At the r2SCAN level, magnesium at the coherent heterophase boundary joining the (111) plane of rhodium to the (0001) plane of ruthenium (ground-state site, 1 solute atom / 0.75 nm², 1:1 surface-cell match, in-plane rotation 0°, strain in Ru -0.6% and -0.6%) (remark: an idealized interface, with no sites tried inside the Ru) shows a d_min(Mg-Rh) at the Mg solute of 2.70 angstrom, a Q_Bader(Mg solute) of 1.61 e and a Voronoi volume of the Mg solute of 14.1 Å3.

According to r2SCAN, magnesium impurity at the CSL Σ5 (310)[001] symmetric tilt boundary in fcc rhodium (energetically preferred site, 0.91 nm² of boundary area per solute atom) has a d_min(Mg-Rh) at the Mg solute of 2.70 angstrom, a Q_Bader(Mg solute) of 1.62 e and a Voronoi volume of the Mg solute of 16.8 Å3.